DFT results

Within r²SCAN+rVV10, Ni2GaO4 (I41/amd) is found to have a near-Fermi-level density of states (DOS, window half-width ≈ 0.4 eV) of 0.400 states/eV per atom, a spin polarisation near the Fermi level of 95.93 % and a maximum local spin moment of 1.349 μ_B.